DFT results

Calculations on InAl2N3 (space group I-4m2, tetragonal) (-0.5% biaxial strain parallel to (001)) with MACE-MPA-0 (machine-learned potential) yield an E(ε) − E(0) of 0.398 meV/atom and a half-trace of the in-plane stress tensor (compression negative) of -1.056 GPa.
With LDA, we obtain for AlBAs2 (space group P-4m2, tetragonal) (+0.8% uniaxial strain parallel to [001]) an E(ε) − E(0) of 0.523 meV/atom and a uniaxial normal stress (compression negative) of 1.291 GPa.